Simulation summary

We ran HSE06 on the (100) surface of KNa2VO4 in I-42m (11.5 Å film) and found that its surface formation energy is 0.45 J/m². When the (0 1 0) Ag2GeSbS4 surface in No. 31 (t_film = 12.0 Å) is calculated with HISS (remark: doubtful: it includes the strain energy of another functional's geometry), the surface formation energy is 0.13 J/m². We ran PBEsol+DMFT on lanthanum nickel titanium oxide (La2NiTiO6) in No. 148 (remark: not the ground state) and found that its max. long-lived d moment (PM state) is 1.837 Bohr magnetons and its maximum equal-time d-shell moment is 1.888 Bohr magnetons. We ran PBEsol on the point defect V(N)⁰ (next to 6 Ti) in Ti3Cr2C2N3 in No. 166 (40-atom cell, μi = μi(pure element)) and found that its E_form is 2.97 eV. When intermetallic IrRhCo10Ni2 in No. 6 is calculated with r2SCAN, the average DOS within approximately ±0.4 eV of the Fermi level is 0.922 states/eV per atom, the spin polarisation near the Fermi level is -64.33 % and the largest on-site spin moment is 1.983 Bohr magnetons. We ran LDA on the (110) surface of Ag4Cu in P4/mmm (6.1 Å film) and found that its average DOS within approximately ±0.2 eV of the Fermi level is 0.318 states/eV per atom. We ran r²SCAN+D3(BJ) on Sc6Zr3S2O in No. 12 and found that its average DOS within approximately ±0.4 eV of the Fermi level is 0.879 states/eV per atom and its excess enthalpy over a mechanical mixture of Cmmm Sc2ZrO and Cmmm Sc2ZrS is 24.46 meV atom⁻¹. When intermetallic TiIrCo2 in No. 123 is calculated with r2SCAN, the cell length a is 3.657 Å and the cell length c is 3.662 Å. When the point defect Al(Si) in hafnium silicide (Hf3Si2) in No. 127 (on 1 of 12 sublattice sites) is calculated with r2SCAN, the substitutional energy is 1.21 eV. When the (0 1 0) intermetallic MgPd6Zn5 surface in No. 65 (t_film = 18.4 Å) is calculated with HSE06, the work function φ is 4.20 eV. We ran r2SCAN on the point defect Cd(Al) in Ba2AlSbO6 in No. 225 (on 1 of 4 sublattice sites) and found that its cell length a is 8.097 Å, its mean distance between the dopant and its 6 nearest neighbours is 2.159 Å and its relative change in mean atomic volume is 4.972 %. When GeO2 in No. 12 is calculated with optPBE-vdW, the E_form is -1.75 eV/atom. In the lab, GeO2 (hexagonal, P3121) shows a formation enthalpy of -551 kJ/mol (298 K). We ran PBEsol on the point defect V(Pd)⁰ (site 3 of 3) in rhodium palladium germanide (RhPd3Ge4) in No. 6 (calculated in a cell of 32 atoms) and found that its average DOS within approximately ±0.4 eV of the Fermi level is 0.289 states/eV per atom. We ran r2SCAN on the (1 0 0) AgInGeO4 surface in No. 82 (t_film = 13.5 Å) and found that its ⟨dNN⟩ is 1.870 Å, its slab thickness between the outermost nuclei is 13.04 Å and its min. internuclear distance is 1.693 Å. When the point defect V(Pb)⁰ in PbCdBr2I2 in No. 12 (36-atom cell, μi = μi(pure element)) is calculated with r²SCAN+D3(BJ), the E_form is 4.26 eV. We ran HSE06 on the point defect V(S)⁰ (site 4 of 4) in a sheet of W2MoS4Te2 (calculated in a cell of 27 atoms) and found that its theoretical widest band gap in the vicinity of the Fermi level is 1.086 eV and its theoretical gap between the highest occupied and lowest unoccupied levels is 1.086 eV. When Ba2Bi2O2Se3 in No. 12 is calculated with LC-ωPBE, the theoretical widest band gap in the vicinity of the Fermi level is 5.934 eV and the theoretical gap between the highest occupied and lowest unoccupied levels is 5.934 eV. We ran PET-OMat-S (machine-learned potential) on the point defect As(Se) (site 1 of 5) in Pt4SSe5Te2 in No. 156 (on 1 of 15 sublattice sites) (remark: doubtful: it includes the strain energy of another functional's geometry) and found that its substitutional energy is 0.28 eV. When a slab cut parallel to the (010) plane of intermetallic Sr4RhAg (slab thickness of about 14 Å, indexed in the ordered cell, Sr atoms nearest the surface replaced with Ba) is calculated with HSE06, the average DOS within approximately ±0.2 eV of the Fermi level is 0.619 states/eV per atom. When the point defect O(i)⁰ in intermetallic Au3Ag3Al2 in No. 189 (calculated in a cell of 24 atoms) is calculated with r2SCAN, the greatest distance moved by any host atom is 0.377 Å. When the point defect O(i)⁰ in barium copper arsenide (BaCuAs) in No. 198 (24-atom cell, μi = μi(pure element)) is calculated with r²SCAN+D4 (remark: doubtful: it includes the strain energy of another functional's geometry), the E_form is -2.63 eV. When S substituting for N in Na5MoNO4 in Cmcm (1 in 4) is calculated with mBEEF, the total spin magnetic moment of the cell is 1.001 Bohr magnetons. When UAuCu4 in F-43m is calculated with PBEsol+SOC (remark: not the ground state; doubtful: the run may have ended in a false, metastable or unconverged electronic or spin state), the average DOS within approximately ±0.4 eV of the Fermi level is 1.282 states/eV per atom and the largest on-site spin moment is 0.034 Bohr magnetons. When the (11-20) surface of Nb3V4Sn2 in P-3m1 (4.5 Å film) is calculated with PET-MAD-S 1.6 (machine-learned potential), the surface formation energy is 1.99 J/m².